r2SCAN+U predicts that F6KMoSr (space group P-31c) has a VBM offset between the two spin channels of 3.08 eV and a CBM offset between the two spin channels of 0.16 eV.
r2SCAN+rVV10 gives LaCoIn2Te (space group P4/mmm) an imaginary part of the dielectric constant due to interband transitions at 3 eV of 23 and an imaginary part of the dielectric constant due to interband transitions at 5 eV of 10.